Within LAK on r2SCAN geometries, a hydroxyl's H at interstitial H (charge -1; with two electrons trapped on metals) in amorphous oxide of In and Zn in the atomic ratio 1:2 (remark: such values missed their lab check, which had only other elements; a learned potential made the glass; most sites may ionize in a larger cell; most sites include a lasting rearrangement of the glass; most sites are probably less stable than at charge +1) is found to have a mean magnitude of the ²H quadrupolar coupling constant C_Q over the 8 sites whose O is bonded to 1 In and 2 Zn of 0.251 MHz, a mean absolute value of C_Q(H-2) over the 3 sites where its O neighbour is bonded to 2 Zn of 0.250 MHz and a mean absolute value of C_Q(H-2) over the 7 sites where its O neighbour is bonded to 3 Zn of 0.261 MHz. HF(ads) → F(ads) + H(ads) on Mo3Si(110) (Si termination) with 17.7 F nm⁻² preadsorbed (cell cross-section 1.35 nm^2) was studied in r2SCAN+rVV10//rev-vdW-DF2 (remark: the same calculation in rev-vdW-DF2 missed its lab check on clean surfaces' barriers; the surface itself rearranges; the barrier may be too high, as the path starts above the reactants' lowest state; the layer rearranges into a higher form than its reference, and a lower one may exist), where its activation energy from the adsorbed reactant equals 1.95 eV. Within RPBE//rev-vdW-DF2, H2 adsorbed on Ir(111) already carrying 7.8 Cl adatoms per square nanometre (cell cross-section 1.03 nm^2) (remark: the same calculation in rev-vdW-DF2 missed its lab check on clean surfaces; the search may have missed a lower arrangement of the layer; it binds differently on the clean surface) is found to have a change in adsorbate binding energy from the clean surface (positive = weakened, negative = strengthened) of 0.05 eV. Within harmonic transition-state theory on RPBE//rev-vdW-DF2, the reaction Si3H8* → SiH3SiHSiH3* + H* on Si-terminated tetragonal WSi2(112) precovered with 9.6 Si per nm² (1.24 nm² cell) (remark: the reactant is unbound in this method, so this means little) is found to have a log10 k_fwd (s⁻¹) at 200 °C of 7.5, a log10 k_fwd (s⁻¹) at 300 °C of 8.2 and a log10 k_fwd (s⁻¹) at 400 °C of 8.8. Within BEEF-vdW on rescaled rev-vdW-DF2 geometries, O diffusion into the Si-terminated PtSi(011) surface (b < a < c setting, 1.3 O/nm², from the most stable surface site to the most stable site within 2.37 Å of the surface) (remark: not checked against measurements; metastable, as a structure with a displaced host atom lies lower; the saddle leads to a state with a displaced host atom) is found to have an overall activation energy (no ZPE) of 2.70 eV. Within B3LYP-D4/C-PCM, the oxidation of the Si-Si bond in the silicon cluster model SiF3-SiH3 by aqueous H2O2/HCl (3 extra waters included explicitly, relative to the preassociated etchant at 1 M, multistep oxidation path) (remark: this method missed its lab check) is found to have a free energy difference at 25 °C between the two points that fix the ωB97M-V barrier (upper minus lower) of 52.5 kJ/mol. Within G0W0@ωB97X-D3(BJ)//ωB97X-D3(BJ), gaseous Cu(MeCp)2 (name: bis(methylcyclopentadienyl)copper) (remark: not checked against measurements) is found to have a binding energy of occupied level 13 counted down from the HOMO, degenerate levels counted once of 11.6 eV, a binding energy of occupied level 14 counted down from the HOMO, degenerate levels counted once of 12.0 eV, a binding energy of occupied level 15 counted down from the HOMO, degenerate levels counted once of 12.1 eV, a binding energy of occupied level 16 counted down from the HOMO, degenerate levels counted once of 12.1 eV, a binding energy of occupied level 17 counted down from the HOMO, degenerate levels counted once of 12.1 eV and a binding energy of occupied level 18 counted down from the HOMO, degenerate levels counted once of 12.3 eV. Within harmonic transition-state theory on RPBE//rev-vdW-DF2, the reaction Rh(acac)(cod)* → Rh(cyclo[CH2CH2CHCHCH2CHCHCH])(acac)* + H* on Rh(211) precovered with 7.9 NH per nm² (1.78 nm² cell, acac: acetylacetonate, cod: 1,5-cyclooctadiene) (remark: the surface itself rearranges; may be too fast, as any rise to the separated fragments isn't counted; the reactant is unbound in this method, so this means little) is found to have a log10 k_fwd (s⁻¹) at 200 °C of -4.1, a log10 k_fwd (s⁻¹) at 300 °C of -1.2 and a log10 k_fwd (s⁻¹) at 400 °C of 0.9.